Simulation summary

## Fe₂Ba₂OSe₂F₂ (I4/mmm), neutral point defect V_F, 36-atom simulation cell
HSE06 results
mean density of states in a window of roughly ±0.4 eV centred on EF: 0.047 states/eV per atom
electron spin polarization in an energy window around EF: -97.64 %
cell spin magnetic moment: 31 Bohr magnetons
maximum spin magnetic moment on a single atom: 3.462 Bohr magnetons

## Ni₆ScGe₄ (P-6m2)
SOGGA11 results
mean density of states in a window of roughly ±0.4 eV centred on EF: 0.518 states/eV per atom